Simulation summary

Hf4S3Se3Te2 (space group P3m1) | r²SCAN+D3(BJ) | electronic DOS in a window of about ±0.4 eV centered on the Fermi energy 0.185 states/eV per atom
CaAu6Ge2 (space group P4/mmm), neutral Au vacancy (14-fold site), 36-atom cell | LDA | electronic DOS in a window of about ±0.4 eV centered on the Fermi energy 0.325 states/eV per atom
hexagonal InSc2Se (space group P63/mmc, hexagonal), Fe_In defect, substituted fraction x = 1/8 | HSEsol | electronic DOS in a window of about ±0.4 eV centered on the Fermi energy 0.427 states/eV per atom | DOS spin polarization near EF 3.04 % | net μ_spin per cell 0.548 μ_B | maximum atom-resolved spin moment 3.005 μ_B
tetragonal Al4Ir5Hf (space group P4/mmm, tetragonal), Ag_Ir defect (13-fold site), substituted fraction x = 1/20 | HSEsol | electronic DOS in a window of about ±0.4 eV centered on the Fermi energy 0.148 states/eV per atom
triclinic BiPd8Pt2 (space group P-1, triclinic), V_Pt× defect, 33-atom simulation cell | r2SCAN | electronic DOS in a window of about ±0.4 eV centered on the Fermi energy 1.153 states/eV per atom
monoclinic BiZnAg (space group C2/m, monoclinic), Cu_Zn defect, substituted fraction x = 1/8 | HSE06 | electronic DOS in a window of about ±0.4 eV centered on the Fermi energy 0.209 states/eV per atom
trigonal Sn3TaS2Se6 (space group P3m1, trigonal), V_Se× defect (site 1 of 6), 48-atom simulation cell | TM (remark: doubtful: the average over energy may be far from the value at the Fermi level itself, and can even change the other way) | electronic DOS in a window of about ±0.4 eV centered on the Fermi energy 0.163 states/eV per atom
tetragonal Al2CuPt2 (space group P4/mbm, tetragonal), V_Al× defect, 30-atom simulation cell | PBEsol | electronic DOS in a window of about ±0.4 eV centered on the Fermi energy 0.261 states/eV per atom
TaNbMo2S8 (space group Pmm2), Bi substituting for Nb, 1 in 4 | BEEF-vdW | electronic DOS in a window of about ±0.4 eV centered on the Fermi energy 0.250 states/eV per atom
orthorhombic AlGaCuTa (space group Pmmm, orthorhombic), Ga_Cu× defect, 32-atom simulation cell | r2SCAN | electronic DOS in a window of about ±0.4 eV centered on the Fermi energy 0.250 states/eV per atom
orthorhombic Cu11LiPt4 (space group Ama2, orthorhombic), distant dopant pair | r²SCAN+D3(BJ)-ATM | electronic DOS in a window of about ±0.4 eV centered on the Fermi energy 0.416 states/eV per atom | energy change ΔE on forming the pair from isolated defects 0.018 eV
body-centered tetragonal protactinium, Sc_Pa defect, substituted fraction x = 1/32 | PBEsol | electronic DOS in a window of about ±0.4 eV centered on the Fermi energy 2.302 states/eV per atom
orthorhombic SnZnAgZr (space group Pmmm, orthorhombic), V_Zr× defect, 32-atom simulation cell | vdW-DF2 | electronic DOS in a window of about ±0.4 eV centered on the Fermi energy 0.452 states/eV per atom
orthorhombic Ru5Sc6Ge (space group Immm, orthorhombic), Ge_Ru× defect (site 3 of 3), 24-atom simulation cell | r2SCAN | electronic DOS in a window of about ±0.4 eV centered on the Fermi energy 0.390 states/eV per atom
trigonal PdCo (space group P3m1, trigonal), Ir_Co defect (site 3 of 3), 8.33% Ir doping | HISS (remark: doubtful: the cells may be in different spin or electronic states, so their differences needn't come from the stated change) | electronic DOS in a window of about ±0.4 eV centered on the Fermi energy 0.266 states/eV per atom | DOS spin polarization near EF -17.56 % | net μ_spin per cell 28.01 μ_B | maximum atom-resolved spin moment 2.478 μ_B
tetragonal Al4Au2YSi (space group P4/nmm, tetragonal), Si_Au× defect (5-fold site), 32-atom simulation cell | PBEsol | electronic DOS in a window of about ±0.4 eV centered on the Fermi energy 0.314 states/eV per atom
tetragonal AgRh3Sr2Sb4 (space group P-4m2, tetragonal), Ru_Rh defect (4-fold site), 16.7% Ru doping | PBEsol | electronic DOS in a window of about ±0.4 eV centered on the Fermi energy 0.598 states/eV per atom | DOS spin polarization near EF -0.74 % | maximum atom-resolved spin moment 0.189 μ_B
cubic triiron aluminide (Fe3Al) (space group Fm-3m, cubic), Ag_Al defect, 12.5% Ag doping | r2SCAN | electronic DOS in a window of about ±0.4 eV centered on the Fermi energy 0.704 states/eV per atom | DOS spin polarization near EF -56.85 % | net μ_spin per cell 61.5 μ_B | maximum atom-resolved spin moment 2.768 μ_B
cubic Cu7Rh (space group Fm-3m, cubic), V_Cu× defect (next to 12 Cu), 32-atom simulation cell | r²SCAN+SOC (remark: doubtful: the k-mesh, or the interpolation on it, may be too coarse) | electronic DOS in a window of about ±0.4 eV centered on the Fermi energy 0.482 states/eV per atom
RuCo3Si4 (space group P4/mmm), neutral Ru-on-Co antisite (site 2 of 2), 32-atom cell | r2SCAN | electronic DOS in a window of about ±0.4 eV centered on the Fermi energy 0.604 states/eV per atom
Sc2Mn2CSi2 (space group I4/mmm), neutral C vacancy, 35-atom cell | HISS | electronic DOS in a window of about ±0.4 eV centered on the Fermi energy 0.270 states/eV per atom | DOS spin polarization near EF 29.15 % | net μ_spin per cell 39.88 μ_B | maximum atom-resolved spin moment 3.338 μ_B
BaPt2P2 (space group I4/mmm), neutral P-on-Pt antisite, 25-atom cell | r²SCAN+SOC | electronic DOS in a window of about ±0.4 eV centered on the Fermi energy 0.323 states/eV per atom
rhombohedral Au4MgCa2Sr (space group R-3m, rhombohedral), In_Mg defect, substituted fraction x = 1/4 | r2SCAN | electronic DOS in a window of about ±0.4 eV centered on the Fermi energy 0.487 states/eV per atom
rhombohedral Zn3La2Mg3 (space group R3m, rhombohedral), Al_Zn defect (site 1 of 3), substituted fraction x = 1/12 | BEEF-vdW | electronic DOS in a window of about ±0.4 eV centered on the Fermi energy 0.476 states/eV per atom